Calculated properties

| Formula | Space group | Method | Total magnetic moment per atom [μB/atom] |
|---|---|---|---|
| AlYC | No. 63 | r²SCAN+rVV10 | 0.00 |